Computed values

crystal  space group  functional  calculated smallest valence-to-conduction band separation at the same k-point [eV]
CsSe4S5  P-1, No. 2  HSE06 hybrid DFT  1.89